Within harmonic transition-state theory on RPBE//rev-vdW-DF2, Hf(NH3)I* → Hf(NH2)I* + H* on Hf/N-terminated HfN(100) (remark: the barrier may be too low, as DFT didn't follow the whole path) is found to have a log10 k_fwd (s⁻¹) at 200 °C of 8.8, a log10 k_fwd (s⁻¹) at 300 °C of 9.4, a log10 k_fwd (s⁻¹) at 400 °C of 9.8 and a lg(k_rev/s⁻¹) at 300 °C, site-normalised, unit coverages of -4.1.

Within r2SCAN with HSE06 band edges, Re incorporated on the Ga sublattice in Ga3AlP4 in P-43m (ordered alloy, at the chemical-potential limit that minimizes the defect formation energy, μ_Re = -0.13 eV and μ_Ga = -0.39 eV referenced to the elements) (remark: the defect may not keep this charge in a larger cell; not checked against measurements) is found to have a formation energy at the VBM for charge state +3 of 2.44 eV.

Within r2SCAN+rVV10//rev-vdW-DF2, formation of cyclo[CCHCHCHCH]* and O* from cyclo[CCH(O)CHCHCH]* on the Cu(111) facet (remark: the same calculation in rev-vdW-DF2 missed its lab check) is found to have an E_TS − E_IS, with the adsorbed reactant as initial state of 0.66 eV.

Within r2SCAN on HSE06 geometries, the P–Be complex (P_C–Be_Si) in 4H-silicon carbide (4H polytype, charge 0, spin 1/2, on the hexagonal site of Si and the quasi-cubic site of C, about C1 symmetry, nucleus: Be with 3 C at 1.81 to 1.85 Å and 1 P at 2.12 Å, part of the defect, 2.12 Å from the atom with the most spin) is found to have an A_iso(⁹Be) of -4.47 MHz, a ⁹Be anisotropic hyperfine parameter b (A∥ = a + 2b) of -0.79 MHz, a ⁹Be quadrupole coupling constant of 1.28 MHz and an integrated spin magnetization in the atom's Voronoi volume of 0.049 electrons.

Within harmonic transition-state theory on optB88-vdW//rev-vdW-DF2, the conversion of surface-bound HCOOH to surface-bound COOH and one H adatom on Ir(111) with acac preadsorbed at an areal density of 1.9 nm⁻² (1.61 nm² cell, acac: acetylacetonate) (remark: the same calculation in rev-vdW-DF2 missed its lab check on clean surfaces' barriers; any barrier to entering the layer is left out) is found to have a log10 of the reactive sticking coefficient at 300 °C, neglecting site blocking by the layer of -2.6.

Within optB88-vdW//rev-vdW-DF2, H elimination from adsorbed Ru(C6H6)(chd), giving Ru(cyclo[CCHCHCHCHCH])(chd)* and H*, on Ru(0001) at a CO precoverage of 3.8 nm⁻² (1.59 nm² cell, chd: 1,3-cyclohexadiene) (remark: the same calculation in rev-vdW-DF2 missed its lab check on clean surfaces' barriers; an adsorbate's ring lies on the surface, and has nearly left its metal) is found to have an E_TS − E(separately adsorbed products) of 3.11 eV.

The Nb–La complex (Nb_Zr–La_Zr) in monoclinic zirconia (charge -1, spin 1/2, about C1 symmetry, nucleus: O with 3 Zr at 2.08 to 2.35 Å, 1 Nb at 2.25 Å and 1 O at 2.39 Å, 2.25 Å from the atom with the most spin) was studied in DD-PBE0 on HSE06 geometries (remark: the sign means little, as η is near 1), where its C_Q(¹⁷O) equals -1.29 MHz.

The H–W complex (H_i–W_Hf) in monoclinic hafnium oxide (charge +1, spin 1, about C1 symmetry, nucleus: Hf with 7 O at 2.04 to 2.25 Å, 3.36 Å from the atom with the most spin, the higher in isotropic coupling's size of 2 such) was studied in HSE (remark: hardly checked against measurements for such a metal; the isotropic part lacks core polarization), where its principal component of A(¹⁷⁷Hf) with the smallest absolute value equals 8.83 MHz, its ¹⁷⁷Hf A-tensor eigenvalue of intermediate magnitude equals 9.40 MHz and its ¹⁷⁷Hf A-tensor eigenvalue of largest magnitude equals 10.1 MHz.

Within r²SCAN, an O atom (bonded to 1 In, 2 Ga and 1 Zn; 2.37 Å from the defect) at an O vacancy (charge +2; the missing O was bonded to 1 In, 2 Ga and 1 Zn; nearest metals Ga at 1.9 Å, Zn at 2.2 Å, In at 2.3 Å, Ga at 2.4 Å and Ga at 3.5 Å) in amorphous In-Ga-Zn oxide (In:Ga:Zn = 1:4:1) (remark: such values missed their lab check; a learned potential made the glass; includes a lasting rearrangement of the glass) is found to have a ¹⁷O C_Q of 3.11 MHz and a η (EFG) of 0.67.

the gas-phase dissociation Pt(CO)3(PMe3)⁻ (in loosely held pieces) → Pt(CO)3⁻ + PMe3 was studied in ωB97M-V//ωB97X-D3(BJ) (remark: not checked against measurements), where its ΔE_diss(0 K) equals 0.35 eV.

gaseous PdCp2 (name: bis(cyclopentadienyl)palladium) was studied in binary-encounter-Bethe (BEB) theory on G0W0 levels//ωB97X-D3(BJ) (remark: not checked against measurements; a ground state's spin is unsure), where its Maxwellian electron-impact ionization rate coefficient at T_e = 2 eV equals 2.2e-15 m³/s, its Maxwellian electron-impact ionization rate coefficient at T_e = 3 eV equals 1.2e-14 m³/s, its Maxwellian electron-impact ionization rate coefficient at T_e = 5 eV equals 5.8e-14 m³/s and its Maxwellian electron-impact ionization rate coefficient at T_e = 10 eV equals 2.5e-13 m³/s.

the reactant complex of the gas-phase protolysis Hf(N(CH3)2)3Cp + HCOOH → Hf(N(CH3)2)2(HCOO)Cp + HN(CH3)2 (multiplicity = 1) was studied in r2SCAN-D4//ωB97X-D3(BJ) (remark: not checked against measurements), where its enthalpy change from the free reactants at 298 K equals -58.6 kJ mol⁻¹.

interstitial H near the interface of Si3N4 on GaN(1-100) (0.0 Å into the GaN from interface 2, bonded to 1 N at charge +1, bonded to 1 Si at charge -1) was studied in HSE (remark: one site in one model; one charge is only metastable; its depth differs with its charge; this method missed its lab check; includes rebonding), where its ΔQ between the relaxed geometries of charge states +1 and -1 equals 5.6 amu^½ Å.

Within r2SCAN+rVV10, a metal-ferroelectric-metal stack of (001)-oriented P4mm PbTiO3 and Cr(001) electrodes at zero bias (16 cation planes thick, ending in TiO2 below and PbO above, bcc Cr strained to fit the film, abrupt single-domain model, polarized away from the top interface, planes counted from the interface that the polarization points away from) (remark: not checked against measurements) is found to have a N(E_F) in cation plane 7 of 0.0027 per eV per cation, a N(E_F) in cation plane 8 of 0.23 per eV per cation, a N(E_F) in cation plane 9 of 0.0030 per eV per cation, a N(E_F) in cation plane 10 of 0.29 per eV per cation, a N(E_F) in cation plane 11 of 0.0043 per eV per cation and a N(E_F) in cation plane 12 of 0.43 per eV per cation.

Within LAK on r2SCAN geometries, an In atom (bonded to 6 O; to 5 O without the defect; 2.65 Å from the defect) at interstitial H (charge +1; as a hydroxyl; nearest metals Ga at 2.5 Å, In at 2.7 Å, Ga at 2.9 Å, In at 3.1 Å and Zn at 3.1 Å) in melt-quenched amorphous InGaZnO4 (quench rate 3 K/ps) (remark: such values missed their lab check, which had only other elements; a learned potential made the glass) is found to have a ¹¹⁵In C_Q of -352 MHz.

Within ωB97X-D3(BJ), the reactant complex of the gas-phase abstraction Cu(hfac)(cod) + OH → Cu(cyclo[CH2CH2CHCHCH2CHCHCH])(hfac) + H2O (doublet; cod: 1,5-cyclooctadiene, hfac: hexafluoroacetylacetonate) is found to have a C-H internuclear distance for the bond broken in going from reactants to products of 1.10 angstrom, a Mayer bond order of the reaction's scissile C–H bond of 0.93, an O-H bond distance (bond that forms during the reaction) of 2.57 angstrom and a Mayer bond order of the new O–H bond made by the reaction of 0.00.

Ag solute in MoP (molybdenum phosphide) in P-6m2 (chemical potentials bounded by the elemental phases or spontaneous vacancy formation, competing compounds not considered) was studied in optB86b-vdW on r2SCAN geometries (remark: not checked against measurements), where its activation energy for interstitial diffusion at equilibrium under Mo-rich conditions, referenced to the most stable site equals 5.66 eV and its activation energy for interstitial diffusion at equilibrium under P-rich conditions, referenced to the most stable site equals 6.35 eV.

Within r2SCAN molecular dynamics, one impact of a neutral 25 eV Ar atom on α-cristobalite SiO2(101) with 2.4 OSiMe3 and 2.4 OH per nm² (incident along the normal, on a line that passes 1.79 Å from H 0.4 Å above the top and 1.19 Å from H 0.1 Å below the top, slab at 0 K, depths below the host's highest atom, negative above it) (remark: the total energy wasn't well conserved; one trajectory, not a mean) is found to have a kinetic energy of the projectile at t = 38.1 fs of 20.15 eV, a kinetic energy of the projectile at t = 44.5 fs of 19.60 eV, a kinetic energy of the projectile at t = 61.5 fs of 4.50 eV, a kinetic energy of the projectile at t = 83.7 fs of 1.29 eV, a kinetic energy of the projectile at t = 158.7 fs of 1.06 eV and a kinetic energy of the projectile at t = 259.2 fs of 0.96 eV.

an O vacancy in amorphous In-Ga-Zn oxide (In:Ga:Zn = 1:3:6) (154-atom sample no. 7) was studied in HSE06 + transition-state theory with r2SCAN prefactors (remark: a learned potential made the glass; not checked against measurements; corrected for the glass's own relaxation), where its log10 D (cm²/s) at 100 °C, E_F at the CBM, with trapping in charge state 0 equals -33.0.

Within transition-state theory on r2SCAN+rVV10, a single N adatom on Rh(100) (remark: this method missed its lab check on barriers; the program warned about an electronic state) is found to have a jump rate per path along the easiest diffusion direction at 25 °C of 130 s⁻¹, a jump rate per path along the easiest diffusion direction at 100 °C of 17000 s⁻¹, a jump rate per path along the easiest diffusion direction at 250 °C of 4.3e+06 s⁻¹ and a jump rate per path along the easiest diffusion direction at 400 °C of 9.1e+07 s⁻¹.

HfO2 (Pbcn, SG 60) with gadolinium at 6.25% of cation sites, charge neutrality being kept by oxygen vacancies at 1.56% of oxygen sites (epitaxial constraint: polar phase (111), biaxial strain +2%, orientation of lowest energy for this phase, 1 SQS, Hf30Gd2O63) was studied in r2SCAN+rVV10 (remark: not checked against measurements), where its energy referenced to the polar Pca21 film equals 57.2 meV per formula unit.

Within BEEF-vdW on rev-vdW-DF2 geometries, an ordered monolayer of the phosphonic acid C11H23O3P (R-PO(OH)2 → RPO3H* + ½ H2, R = undec-10-enyl) on clean Ta(110) (packing density 3.72 molecules/nm², 2 per supercell) (remark: this kind of calculation missed its lab check; such changes were mostly too negative) is found to have a change in work function after coating (Δφ) of -2.06 eV.

Indium atoms randomly occupying aluminum lattice sites in Al3Sc (scandium trialuminide) in Pm-3m (c = 5.8/100 per lattice site, or 8% relative to Al sites only, static ions, directional average) was studied in r2SCAN + Kubo-Greenwood on PBEsol geometries (remark: the extrapolation to zero broadening is over 20% unsure), where its residual resistivity ρ_0 equals 3.9 uOhm cm and its ratio of residual resistivity ρ_0 to defect content equals 0.68 μΩ cm per % of sites.

Within rev-vdW-DF2, the reaction NbCl5* → NbCl4* + Cl* on Si-terminated NbSi2(10-12) precovered with 6.5 CH3 per nm² (1.53 nm² cell) (remark: this method missed its lab check on clean surfaces' barriers; the surface itself rearranges; includes a transfer of charge that depends on the cell, and is probably overstated; the layer rearranges into a higher form than its reference, and a lower one may exist; may include a further rebuilding of the surface; getting through the layer probably has a higher barrier) is found to have an E_TS − E_IS, with the adsorbed reactant as initial state of 1.02 eV.

Within ωB97M-V/SMD//B3LYP-D4, the second intermediate in the aqueous cleavage of the Si-C bond of SiF3-C6H5 (a cluster model of a low-k film, as made or after a plasma) by HF2⁻ (3 further explicit waters, etchant at 1 mol/L, associative path; at this point: adduct) is found to have a Si-C Wiberg bond order (bond to the leaving group) of 0.65, an intrinsic atomic orbital partial charge on the central silicon atom of 1.90 e and a net atomic charge of the leaving C from IAO population analysis of -0.40 e.

The Ti–O complex (Ti_Mo–O_S) in 2H-molybdenum disulfide (2H phase, experimental lattice parameters, 0 charge state, Cs symmetry) was studied in HSE, where its oxygen–titanium bond distance in the defect center equals 1.979 angstrom.

Within HSE, an N atom (bonded to 4 Ga at 1.93 to 1.95 Å; 3.1 Å from the defect's centre; 1.4 Å into the GaN from the interface at the Ga face (0001) of GaN) at an N vacancy (charge +1; 3.9 Å into the GaN from the interface at the Ga face (0001) of GaN) in a stack of SiO2 on the polar faces of GaN (remark: one small model of the interface) is found to have a ground-state IAO charge of N of -0.86 e.

The Y–C complex (Y_Zr–C_O) in HfZrO4 (HZO) in Pc (polar orthorhombic, layer-by-layer Hf/Zr ordering on (001), defect charge +2, total spin 1/2, O site (nearest neighbors: 2 Hf + 2 Zr, avg. 2.19 Å), defect point group ≈ C1) was studied in HSE, where its total spin population on the C atoms equals 0.56 electrons, its total spin population on the Hf atoms equals 0.09 electrons, its total spin population on the O atoms equals 0.26 electrons, its total spin population on the Y atoms equals 0.00 electrons and its total spin population on the Zr atoms equals 0.08 electrons.

Within r2SCAN+rVV10, an O atom (bonded to 2 Si of the surface; O-surface Si 1.63 to 1.71 Å) of reacted RuO4 (split into ORu (on Si) and 3 × O (on Si)) on Si(100)-(2×1) slab with one NH2 at the same end of every dimer in a row and one H at the opposite end (at a coverage of 0.85/nm²) (remark: other products may be lower) is found to have a perpendicular height above the outermost heavy atom of the adsorbate-free substrate of -1.0 angstrom.

Within r²SCAN, an O vacancy holding one H in amorphous Sn-Zn oxide (Sn:Zn = 1:1) (charge 0, with H bonded to Sn at 1.74 Å, and 2.81 Å from the nearest O) (remark: a learned potential made the glass) is found to have a Q_B(H) of -0.38 e.

An ordered monolayer of the phosphonic acid C18H39O3P (R-PO(OH)2 → RPO3H* + ½ H2, R = octadecyl) on clean Co(0001) (packing density 3.81 molecules/nm², 1 per supercell) was studied in optB88-vdW on rev-vdW-DF2 geometries (remark: not checked against measurements; noisy by about 0.05 eV), where its φ (uncoated substrate) equals 5.23 eV.

Within r²SCAN, a Ga atom (bonded to 4 O at 1.82 to 1.89 Å) (the 3rd highest in coupling of 4 such) in amorphous form of Ga2O3 (pristine, quenched model 8) (remark: such values missed their lab check; a learned potential made the glass; the sign means little, as η is near 1) is found to have a ⁷¹Ga C_Q of 11.9 MHz and a η (EFG) of 0.90.